[r²SCAN] alpha-quartz SiO2 in P3221, F on O's site, charge -1, C1 symmetry: F–Si bond length at the defect = 1.710 Å, total magnetic moment (spin contribution) = 0 μB
[r²SCAN] 4H-SiC, defect pair of substitutional fluorine on the carbon site and a carbon vacancy defect, 4H, q = +1, Cs symmetry: F–Si bond length at the defect = 1.630 Å, total magnetic moment (spin contribution) = 0 μB
[r²SCAN+rVV10] (2×1)-reconstructed Si(100) surface with one Si–NH2 and one Si–H per dimer, all Si–NH2 on the same side of the row, F atom (bonded to Si of the surface; one of 3 alike) of reacted ClF3 (split into Cl (on Si) and 3 × F (on Si)), adsorbate coverage of 0.85 per nm² (remark: other products may be lower): adsorbate–surface F–Si bond length = 1.62 Å, height along the surface normal, measured from the adsorbate-free slab's topmost heavy atom = -1.9 Å